1. Cd6HgSe7 (R3m): SG4 (remark: doubtful: the gap is so narrow that the bands may be crossed or inverted) calculated minimum vertical band gap 0.123 eV
2. FeC6Ge2N6 (P-3, no. 147): RS-DDH (remark: doubtful: the cell's symmetry or starting geometry may have kept it from a lower structure) calculated minimum vertical band gap 6.218 eV
3. HAlSeO5 (C2/c, no. 15), in the HAlSO5 lattice: DSH calculated minimum vertical band gap 8.002 eV
4. Cd3Be2STe4 (Cm, no. 8): r²SCAN+rVV10 calculated minimum vertical band gap 1.579 eV